Compound, Symmetry, Method, Bulk modulus B0 [GPa]
Nb₆Mo₅Fe, Immm, r2SCAN meta-GGA, 209